Calculated properties

crystal; space group; case; method; remark; result
La3RuSn; P21/m; (010) surface, 3.6 Å film; HISS; -; work function φ 2.21 eV
(110) SrPtIn4 surface; Cmcm; 8.8 Å film; HSE; doubtful; DOS near EF (about ±0.2 eV) 0.456 states/eV per atom
(110) Pb2Sn4S3Se3 surface; P2/m; 7.2 Å film; DFT-LDA; doubtful: it includes the strain energy of another functional's geometry; specific surface energy 0.45 J m-2
Zr2BrCl5; Amm2; Se(Cl) center (site 1 of 3), 1 in 20; HSE06+D3(BJ); -; calculated widest band gap in the vicinity of the Fermi level 0.573 eV
UW3N8; Pm-3m; -; GGA-PBEsol; -; formation energy -0.15 eV/atom
In3Ga2Sn2; C2/m; (110) surface, 9.1 Å film; r²SCAN; -; work function φ 3.98 eV
simple cubic polonium; -; -; HSE12; -; "DOS near EF (about ±0.2 eV) 0.467 states/eV per atom; average electron speed at the Fermi level 20.00 10⁵ m/s"
SrPdF5; C2/c; Au(Pd) center, 25% Au; GGA-PBEsol; doubtful: a missing or small moment may come from starting with too little spin, or none; "net spin magnetic moment per cell 1 Bohr magnetons; max. atomic spin moment ms 0.292 Bohr magnetons"
(010) AuGaTe3 surface; P-1; 12.8 Å film; HSEsol; -; E_vac − E_CBM 4.56 eV
Ta2Mn3Ge; R-3m; -; WC; -; "DOS near EF (about ±0.4 eV) 0.943 states/eV per atom; spin polarisation of the electronic states near the Fermi level 45.04 %; max. atomic spin moment ms 1.194 Bohr magnetons"
Sc2Zn2Sn; C2/m; -; OFR2; -; DOS near EF (about ±0.4 eV) 0.694 states/eV per atom
CoI3; C2/m; freestanding sheet, 3 layers; HSE; -; "calculated Eg (direct) 1.773 eV; harmonic mean of the directional hole effective masses 0.430 m₀"
Cd3Se2Te; I-4m2; neutral v(Se) center, 30-atom cell, from the pure elements; GGA-PBEsol; -; formation energy E_f 2.73 eV
RhPdCuIn; F-43m; Ru substituting for Rh, 1 in 8; r²SCAN; -; DOS near EF (about ±0.4 eV) 0.445 states/eV per atom
Sb6S2Se2Te5; P-1; neutral Se(Sb) center (next to 1 S), 30-atom cell, from the pure elements; r²SCAN+D3(BJ); doubtful: it includes the strain energy of another functional's geometry; formation energy E_f 1.02 eV
In3GaSe3S; Pmc21; -; rVV10; doubtful: the gap is so narrow that the bands may be crossed or inverted; calculated band gap Eg 0.11 eV
ZrNbMn4; F-43m; Cr(Nb) center, 1 in 4; PBEsol+DMFT; -; "maximum long-time d-shell magnetic moment in the paramagnetic phase 2.444 Bohr magnetons; maximum equal-time d-shell moment 3.058 Bohr magnetons"
(100) LaPtAuAl5 surface; Imm2; 8.3 Å film; r²SCAN+rVV10; -; work function φ 4.31 eV
Ca2ZnGa3Al4; P-4m2; neutral Ga interstitial, 30-atom cell, from the pure elements; GGA-PBEsol; -; formation energy E_f 1.96 eV
AsTeS2; P1; -; rVV10; -; formation energy -0.10 eV/atom
HfNi6Si4; P-6m2; neutral Ni(Si) center (9-fold site), 33-atom cell; GGA-PBEsol; doubtful: the average over energy may be far from the value at the Fermi level itself, and can even change the other way; DOS near EF (about ±0.4 eV) 0.640 states/eV per atom
Mg2OS; I-42d; -; r²SCAN; -; "single-crystal elastic constant C44 56.54 GPa; ν_VRH 0.342; polycrystalline longitudinal sound velocity 7.252 km s⁻¹; transverse acoustic velocity vT in polycrystalline form 3.554 km s⁻¹; elastic Debye temperature θD 468.8 K"
IrPt; P4/nmm; Cu(Ir) center, 1 in 16; HSE; -; substitution energy E_sub -0.05 eV
2H-WS2; P63/mmc; sheet, 1 layer; r²SCAN+D3(BJ); -; "⟨dNN⟩ 2.407 Å; distance between the outermost atomic planes 3.124 Å; a-axis lattice constant 3.172 Å"
Ba2CrNbO6; Fm-3m; -; GGA-PBEsol; not the ground state; magnetization M 0.30 Bohr magnetons per atom
(101) VRu3Ge2 surface; P4/mmm; 5.7 Å film; GGA-PBEsol; -; magnetization M 0.00 Bohr magnetons per atom
(10-10) CoAg2Cu3 surface; P-3m1; 9.2 Å film; GAM; doubtful: it includes the strain energy of another functional's geometry; specific surface energy 0.99 J m-2
MgRu2Sn2; P4/mbm; neutral Sn(i) center, 30-atom cell, from the pure elements; GGA-PBEsol; -; formation energy E_f 3.48 eV
Sc4Rh2CoPd; R-3m; (10-10) surface, 3.9 Å film; HISS; -; work function φ 2.93 eV
SbAsSSe2; Cm; -; HSE06+D3(BJ); -; calculated band gap Eg 0.75 eV
Ti2VMo5N4; Pmm2; neutral N vacancy (next to 5 Mo and 1 V), 24-atom cell; DFT-LDA; -; DOS near EF (about ±0.4 eV) 0.601 states/eV per atom
In2Po5; C2/m; freestanding sheet, 2 layers; rVV10; -; calculated Eg (direct) 0.562 eV